DFT results

Sr-Ca-Pd compound Sr$_{2}$CaPd$_{9}$ [R$\bar{3}$m, #166] | r2SCAN | modulus of the calcium nuclear quadrupole coupling e²Qq/h: 3.00 MHz | highest-frequency Ca NQR line: 0.644 MHz
Mg-Ag-Au compound Mg$_{2}$Ag$_{2}$Au$_{3}$ [C2/m, #12] | r2SCAN | single-crystal elastic constant C11: 151 GPa | single-crystal elastic constant C12: 92.1 GPa | single-crystal elastic constant C13: 74.2 GPa | single-crystal elastic constant C22: 122 GPa | single-crystal elastic constant C23: 82.7 GPa | single-crystal elastic constant C33: 149 GPa
boyleite (ZnSO$_{4}$·4H$_{2}$O) | r2SCAN+rVV10 | Bader volume averaged over Zn sites: 8.7 Å^3 | Bader volume averaged over H sites: 1.8 Å^3 | Bader volume averaged over S sites: 3.5 Å^3 | Bader volume averaged over O sites: 15.7 Å^3
Zr-Co-Bi compound Zr$_{2}$CoBi [P2$_{1}$/m, #11] | r2SCAN | d ln μ/d ln V of the magnetic moment μ: 2.42 | bulk modulus (K): 103 GPa
C9H21P [P-1] | r2SCAN+rVV10 | electron DOS mass m$_{de}$: 2.9 mₑ | N$_{c}$ at 300 K: 1.2e+20 per cm³ | energy separation to the next conduction band: 0.12 eV | hole effective mass m$_{p}$*: 3.1 mₑ | m*$_{DOS}$,h: 7.1 mₑ | valence band effective density of states N$_{v}$ at 300 K: 4.7e+20 per cm³
Ni-Cu-Al compound Ni$_{5}$CuAl$_{6}$ [Cmmm, #65] | r2SCAN | shear modulus G: 82.5 GPa | elastic modulus: 213 GPa | Poisson's ratio σ: 0.29 | ρ: 6.03 g/cc | bulk modulus (K): 170 GPa | universal elastic anisotropy index: 1.8
bismuth scandium selenide Bi$_{3}$ScSe$_{6}$ [P2$_{1}$/m, #11] | r2SCAN shifted to the HSE06 gap with spin–orbit coupling | n$_{∞}$: 3.95 | clamped-ion dielectric permittivity ε(∞): 15.6 | index of refraction at 589 nm: 4.73 | static electronic birefringence: 0.243 | Δn at 589 nm: 1.164 | threshold energy for direct absorption of 1 per micrometer: 0.88 eV
chromium pentafluoride [C2/c, #15] | r2SCAN+U+rVV10 | valence band effective density of states N$_{v}$ at 300 K: 1.3e+21 per cm³ | separation of the two highest valence bands in the VBM spin channel: 0.00 eV | splitting between the highest spin-up and highest spin-down valence states: 1.15 eV
lithium palladium phosphide LiPd$_{4}$P$_{2}$ [Cmmm, #65] | r2SCAN | 4d-projected electron count per Pd site in the occupied bands: 9.3 | centre of gravity of the occupied Pd 4d states with respect to the Fermi energy: -3.22 eV | 3p-projected electron count per P site in the occupied bands: 3.5 | centre of gravity of the occupied P 3p states with respect to the Fermi energy: -5.00 eV
TlNbOCl$_{4}$ [Pbca, #61] | HSE06 | calculated lowest direct bandgap: 2.94 eV | calculated band gap including spin-orbit coupling: 2.92 eV | calculated smallest direct gap including spin–orbit coupling (SOC): 2.92 eV
Cu-Au-In compound Cu$_{3}$AuIn [Imma, #74] | r2SCAN | ρλ along the worst axis: 12.4 ×10⁻¹⁶ Ω m²
Eu2(CN2)Cl2 [C2/m] | r2SCAN | valence band effective density of states N$_{v}$ at 300 K: 7.7e+20 per cm³ | separation of the two highest valence bands in the VBM spin channel: 0.00 eV